Computed values

crystal & case & functional & remark & result \\
\hline
clean (0001) facet of Ru & reaction [C6H8]H* + RuO4 → [C6H8]ORuO2(OH)* at a full inhibitor layer of 1-hexyne (bound by BuCCH → C6H9* + ½ H2; 6.3 per nm²), 1.57 nm² cell, gas at 10 Pa & transition-state theory on r2SCAN+rVV10 & not checked against measurements; an unconfirmed saddle; the adsorbed precursor is ionized, so this holds only at about one per cell; with estimated vibrations & Arrhenius activation energy of the reaction from the adsorbed state (250 °C) 1.19 eV; log10 of the prefactor of the reaction from the adsorbed state in s⁻¹ (250 °C) 10.9; log10 of the rate constant of the reaction from the adsorbed state in s⁻¹ (250 °C) -0.6 \\
GaN(0001) with three OH and one H$_2$O per four surface Ga atoms & reaction Ru(tmm)(CO)3 → Ru(tmm)(CO)2* + CO (Ru(tmm)(CO)3 = tricarbonyl(trimethylenemethane)ruthenium), 1.05 nm² cell & ωB97M-V//r2SCAN+rVV10 & r2SCAN+rVV10 missed its lab check on barriers; the polar slab has an unscreened field; the slab has a lower form & activation barrier (from the adsorbed state) 1.58 eV; transition-state energy (relative to the separated reactants) 1.05 eV \\
bare cubic TaN(100), distorted & reaction Mo(cht)(CO)3 → MoC10H8O3* (in which its C bonds to the surface's N; Mo(cht)(CO)3 = tricarbonyl(cycloheptatriene)molybdenum), 1.54 nm² cell & r2SCAN+rVV10 & a structure isn't fully relaxed; the ideal slab's distortion is peculiar to this cell & Bader charge of the reacting N atom at the transition state -1.56 e; Bader charge of the reacting C atom at the transition state 0.40 e \\
bare Mo(110) & reaction [C4H7O]* + MoF6 → F* + [C4H7O]MoF5* at a full inhibitor layer of butanal (bound by butanal → C4H7O* + ½ H2; 5.9 per nm²), 1.54 nm² cell & rev-vdW-DF2//r2SCAN+rVV10 & not checked against measurements; other bonds change too; the top may be a constrained point on the way into the layer & transition-state energy (relative to the separated reactants) 0.50 eV \\
a-HfO$_2$ slab with 6.7 surface OH per nm² & diethylzinc adsorbed on a full inhibitor layer of butanethiol (bound by BuSH + OH* → C4H9S* + H2O; 3.3 per nm²), 1.19 nm² cell & transition-state theory on optB88-vdW//r2SCAN+rVV10 & not checked against measurements; one patch of a glass that a learned potential made; with estimated vibrations & Arrhenius activation energy of molecular desorption (250 °C) 0.69 eV; log10 of the rate constant of molecular desorption in s⁻¹ (150 °C) 10.2; log10 of the rate constant of molecular desorption in s⁻¹ (250 °C) 11.8; log10 of the rate constant of molecular desorption in s⁻¹ (350 °C) 12.8 \\
clean (111) facet of Cu & reaction Ru(dmpd)2 → Ru(dmpd)* + dmpd* (Ru(dmpd)2 = bis(2,4-dimethylpentadienyl)ruthenium) at a full inhibitor layer of aniline (bound by aniline → C6H6N* + ½ H2; 5.4 per nm²), less one molecule per cell,, 1.48 nm² cell, gas at 10 Pa & transition-state theory on r2SCAN+rVV10 & not checked against measurements; a surface atom is drawn up, over an unknown barrier; from a constrained structure, not a true saddle; the inhibitors move aside, over an unknown barrier; with estimated vibrations & log10 of the prefactor of the reaction from the adsorbed state in s⁻¹ (250 °C) 14.4; log10 of the rate constant of the reaction from the adsorbed state in s⁻¹ (250 °C) -19.2 \\
methylated a-SiO$_2$ slab modeling SiOCH, bearing 2.8 Si-CH$_3$ groups and 1.4 OH groups per nm² & reaction O-H* + Si(nBu)(OH)3 → O-Si(nBu)(OH)2* + H2O (Si(nBu)(OH)3 = butyltrihydroxysilane), 1.45 nm² cell & ωB97M-V//r2SCAN+rVV10 with a CCSD(T) cluster correction & not checked against measurements; one patch of a glass that a learned potential made; the slab may have a lower form & reaction energy (from the separated reactants to the adsorbed products) -0.82 eV; reaction energy (from the separated reactants to the separated products) -0.56 eV; desorption energy of the gaseous product 0.26 eV \\
clean (0001) facet of Co & reaction Ru(tmm)(CO)3 → Ru(tmm)(CO)2* + CO* (Ru(tmm)(CO)3 = tricarbonyl(trimethylenemethane)ruthenium) at a full inhibitor layer of butylphosphonic acid (bound by BuPO3H2 → PC4H10O3* + ½ H2; 5.4 per nm²), less one molecule per cell,, 1.47 nm² cell, gas at 10 Pa & transition-state theory on rev-vdW-DF2//r2SCAN+rVV10 & not checked against measurements; from a constrained structure, not a true saddle; the final products' energy is unknown; the inhibitors move aside, over an unknown barrier; the top may be a constrained point on the way into the layer; with estimated vibrations & log10 of the net rate per site in s⁻¹, ignoring competing reactions (150 °C) -49.3; log10 of the net rate per site in s⁻¹, ignoring competing reactions (250 °C) -40.1; log10 of the net rate per site in s⁻¹, ignoring competing reactions (350 °C) -33.8 \\
amorphous MoO3 with 4.1 OH per nm² (a model of molybdenum's native oxide) & reaction O-H* + MoO2Cl2 → O-MoO2Cl* + HCl at a full inhibitor layer of pyridine (bound by pyridine → C5H4N* + H*; 2.0 per nm²), less one molecule per cell,, 1.46 nm² cell, gas at 10 Pa & transition-state theory on rev-vdW-DF2//r2SCAN+rVV10 & not checked against measurements; a lower path may exist; from a constrained structure, not a true saddle; its electronic state is in doubt; one patch of a glass that a learned potential made; the constraint may raise the top; with estimated vibrations & Arrhenius activation energy of the reaction from the adsorbed state (400 °C) 1.09 eV; log10 of the rate constant of the reaction from the adsorbed state in s⁻¹ (400 °C) 5.1 \\
bare W(110) & tetrakis(dimethylamido)hafnium adsorbed on a full inhibitor layer of CF3C2H4SH (bound by CF3C2H4SH → C3H4SF3* + ½ H2; 6.1 per nm²), less one molecule per cell,, 1.48 nm² cell & r2SCAN+rVV10 & the reference layer relaxed to a lower form & shortest distance from the molecule's H to an inhibitor's F 2.44 Å; height of the precursor's Hf above the undisturbed layer's top heavy atom 3.0 Å; net Bader charge of the adsorbed molecule 0.20 e \\
Cl-capped silicon (100)-(2×1) surface, one Cl on each atom of the dimers & bis(cyclopentadienyl)ruthenium adsorbed, 1.18 nm² cell & optB88-vdW//r2SCAN+rVV10 & not checked against measurements & molecular adsorption energy (negative if bound) -0.68 eV \\
disordered RuO2 layer on Ru(0001), with 3.8 OH per nm² (a model of ruthenium's native oxide), carrying the product of WF6 → WF5* + F* (with further changes of bonds) & H2 adsorbed, 1.57 nm² cell, gas at 10 Pa & transition-state theory on rev-vdW-DF2//r2SCAN+rVV10 & not checked against measurements; its electronic state is in doubt; one patch of a glass that a learned potential made; the precursor's own reaction is doubtful & log10 of the equilibrium fractional coverage by the intact molecule, ignoring reactions (250 °C) -8.1 \\
a-Al$_2$O$_3$ slab with 7.2 surface OH per nm² & reaction [C6H5N]H* + ZnEt2 → [C6H5N]ZnEt* + C2H6 (ZnEt2 = diethylzinc) at a full inhibitor layer of aniline (bound by aniline + OH* → C6H6N* + H2O; 4.5 per nm²), less one molecule per cell,, 1.11 nm² cell & r2SCAN+rVV10 & an unconfirmed saddle; one patch of a glass that a learned potential made; the slab has a lower form & Bader charge of the reacting N atom at the transition state -1.60 e; Bader charge of the reacting H atom at the transition state 0.36 e; Bader charge of the reacting Zn atom at the transition state 0.96 e; Bader charge of the reacting C atom at the transition state -0.35 e \\
Si0.5Ge0.5(100)-(2×1), with one H on each dimer atom & GeCl4 adsorbed, 1.22 nm² cell & r2SCAN+rVV10 & one random arrangement of the alloy & shortest distance from the molecule's Ge to the surface's H 3.06 Å \\
amorphous WO3 with 4.1 OH per nm² (a model of tungsten's native oxide) & reaction O-H* + Ru(EtCp)(dmpd) → O-Ru(EtCp)* + Hdmpd (Ru(EtCp)(dmpd) = (2,4-dimethylpentadienyl)(ethylcyclopentadienyl)ruthenium), 1.46 nm² cell & optB88-vdW//r2SCAN+rVV10 & not checked against measurements; one patch of a glass that a learned potential made & reaction energy (from the separated reactants to the adsorbed products) -1.42 eV; reaction energy (from the separated reactants to the separated products) -0.01 eV; desorption energy of the gaseous product 1.40 eV \\
clean (111) facet of Pt & reaction MoO2Cl2 → MoO2Cl* + Cl* at a full inhibitor layer of pyridine (bound by pyridine → C5H4N* + ½ H2; 4.2 per nm²), 1.67 nm² cell, gas at 10 Pa & transition-state theory on rev-vdW-DF2//r2SCAN+rVV10 & not checked against measurements; from a constrained structure, not a true saddle; the inhibitors move aside, over an unknown barrier; the top may be a constrained point on the way into the layer; with estimated vibrations & log10 of the reverse rate constant in s⁻¹ (400 °C) 9.4 \\
clean β-Mo$_2$N-type tetragonal W$_2$N(001) & reaction Ru(EtCp)2 → C14H17Ru* + H* (by C-H scission, on the surface's metal atoms; Ru(EtCp)2 = bis(ethylcyclopentadienyl)ruthenium), 1.46 nm² cell & optB88-vdW//r2SCAN+rVV10 & not checked against measurements; its electronic state is in doubt; the slab has a lower form & reaction energy (from the separated reactants to the adsorbed products, with the surface annealed) -4.06 eV \\
amorphous Ta$_2$O$_5$ with 4.7 OH per nm² after the reaction O-H* + Ru(EtCp)(NC4H4) → O-Ru(EtCp)* + pyrrole & reaction Ru(EtCp)* + H2 → RuH* + EtCpH, 1.27 nm² cell, gas at 10 Pa & transition-state theory on r2SCAN+rVV10 & not checked against measurements; a lower path may exist; one patch of a glass that a learned potential made; the product can fall back, so it assumes a further step that takes 1 s; the slab has a lower form & log10 of the net rate per site in s⁻¹, ignoring competing reactions (150 °C) -12.3; log10 of the net rate per site in s⁻¹, ignoring competing reactions (250 °C) -11.8; log10 of the net rate per site in s⁻¹, ignoring competing reactions (350 °C) -9.1; log10 of the net rate per site in s⁻¹, ignoring competing reactions (450 °C) -6.8 \\
wurtzite CoO(0001) with 5.7 bridging OH per nm² (a model of cobalt's native oxide) & reaction O-H* + Ru(tmm)(CO)3 → O-Ru(CO)3(tmm·H)* (Ru(tmm)(CO)3 = tricarbonyl(trimethylenemethane)ruthenium) at a full inhibitor layer of 3-hexyne (bound by hexyne + H* → C6H11*; 2.8 per nm²), less one molecule per cell,, 1.40 nm² cell, gas at 10 Pa & transition-state theory on r2SCAN+rVV10 & not checked against measurements; the product can fall back, so it assumes a further step that takes 1 s; with estimated vibrations & log10 of the net rate per site in s⁻¹, ignoring competing reactions (150 °C) -15.2; log10 of the net rate per site in s⁻¹, ignoring competing reactions (250 °C) -14.9; log10 of the net rate per site in s⁻¹, ignoring competing reactions (350 °C) -14.7 \\
AlN(0001), with NH2 on three in four of the top Al atoms and NH3 on the rest, carrying the product of Mo(cht)(CO)3 → Mo(cht)(CO)2* + CO & reaction Mo(cht)(CO)2* + H2 → Mo(cht)(CO)(H2)* + CO, 1.00 nm² cell, gas at 10 Pa & transition-state theory on HSE06-D3(BJ)//r2SCAN+rVV10 & not checked against measurements; the ligand could probably leave far faster unaided; the polar slab has an unscreened field; with estimated vibrations & log10 of the net rate per site in s⁻¹, ignoring competing reactions (150 °C) -18.7; log10 of the net rate per site in s⁻¹, ignoring competing reactions (250 °C) -14.4; log10 of the net rate per site in s⁻¹, ignoring competing reactions (350 °C) -11.5; log10 of the net rate per site in s⁻¹, ignoring competing reactions (450 °C) -9.4 \\
bare TiN(100) slab & tris(cyclopentadienyl)lanthanum adsorbed on a full inhibitor layer of butanethiol (bound by BuSH → C4H9S* + ½ H2; 5.6 per nm²), less one molecule per cell,, 1.78 nm² cell & r2SCAN+rVV10 & the reference layer relaxed to a lower form & shortest distance from the molecule's La to an inhibitor's C 3.20 Å; height of the precursor's La above the undisturbed layer's top heavy atom 2.5 Å; net Bader charge of the adsorbed molecule 0.00 e \\
OH-terminated 4H-SiC(0001) (one OH per surface Si atom) & reaction O-H* + Hf(OtBu)4 → O-Hf(OtBu)3* + tBuOH (Hf(OtBu)4 = tetrakis(tert-butoxo)hafnium), 1.80 nm² cell & r2SCAN+rVV10 & this method missed its lab check on barriers; on the hexagonally stacked one of this polytype's two terraces & activation barrier (from the adsorbed state) 0.51 eV; transition-state energy (relative to the separated reactants) -0.37 eV \\
a-InGaZnO$_4$ slab with 6.9 surface OH per nm² & reaction [C6H6N]* + Ru(tmm)(CO)3 → [C6H6N]Ru(tmm)(CO)2* + CO (Ru(tmm)(CO)3 = tricarbonyl(trimethylenemethane)ruthenium) at a full inhibitor layer of aniline (bound by aniline + OH* → C6H6N* + H2O; 4.3 per nm²), 1.16 nm² cell, gas at 10 Pa & transition-state theory on rev-vdW-DF2//r2SCAN+rVV10 & not checked against measurements; from a constrained structure, not a true saddle; one patch of a glass that a learned potential made; the final products' energy is unknown; the slab has a lower form; with estimated vibrations & log10 of the net rate per site in s⁻¹, ignoring competing reactions (150 °C) -43.6; log10 of the net rate per site in s⁻¹, ignoring competing reactions (250 °C) -35.4; log10 of the net rate per site in s⁻¹, ignoring competing reactions (350 °C) -29.8 \\
hydroxylated wurtzite ZnO(0001) (5.6 bridging OH/nm²) & tetrakis(dimethylamido)hafnium adsorbed on a full inhibitor layer of aniline (bound by aniline + OH* → C6H6N* + H2O; 4.9 per nm²), less one molecule per cell,, 1.44 nm² cell, gas at 10 Pa & transition-state theory on optB88-vdW//r2SCAN+rVV10 & not checked against measurements; the polar slab has an unscreened field; with estimated vibrations & log10 of the equilibrium fractional coverage by the intact molecule, ignoring reactions (250 °C) -7.2 \\
hydroxylated rutile SnO$_2$(110) (4.7 terminal and 4.7 bridging OH per nm²) & reaction Ru(tmm)(CO)3 → Ru(tmm)(CO)2* + CO (Ru(tmm)(CO)3 = tricarbonyl(trimethylenemethane)ruthenium), 1.29 nm² cell, gas at 10 Pa & transition-state theory on r2SCAN+rVV10 & this method missed its lab check on sticking probabilities; sensitive to the slab's thickness; with estimated vibrations & Arrhenius activation energy of the reaction from the adsorbed state (250 °C) 1.64 eV; log10 of the prefactor of the reaction from the adsorbed state in s⁻¹ (250 °C) 13.2; log10 of the rate constant of the reaction from the adsorbed state in s⁻¹ (250 °C) -2.5; log10 of the reverse rate constant in s⁻¹ (250 °C) 8.0; log10 of the reaction probability per collision (250 °C) -15.1 \\